DFT results

When a surface C atom (bonded to 3 C, and to Si of the adsorbate; 0.1 Å above the adsorbate-free surface's top heavy atom) beside the adsorbed product of the step C-H* + SiMe3(NMe2) → C-SiMe3* + HNMe2 on diamond(111):H with one H bonded to every top-layer C (1.14 nm⁻² coverage) is calculated with r2SCAN+rVV10 (remark: the product may have lower forms), the C–C bond length is 1.56 Å and the r(C_surf–Si_ads) is 2.06 Å.
When interstitial Sb diffusion in Ta4N3 in I4/mmm (NaCl-derived structure with ordered structural vacancies) is calculated with optB86b-vdW on r2SCAN geometries (remark: not checked against measurements; a lower path may be missing), the migration barrier within the (001) plane is 4.12 eV, the Em (3D), upper bound is 5.03 eV and the highest saddle-point energy along the Sb diffusion path relative to bulk Sb is 11.79 eV.